- amorphous SiO2 surface with an OH density of 4.1 nm⁻², inhibitor layer of pyrrole (bound by pyrrole + OH* → C4H4N* + H2O), 1.45 nm² cell: rev-vdW-DF2//r2SCAN+rVV10 (remark: r2SCAN+rVV10 missed its lab check on layers' densities and losses; one patch of a glass that a learned potential made; the full layer is unfavourable at 200 °C and 100 Pa; the slab has a lower form; this layer may not form) saturation density of molecules, until sites are exhausted or further molecules bind over 0.6 eV more weakly than the first 2.8 molecules per nm²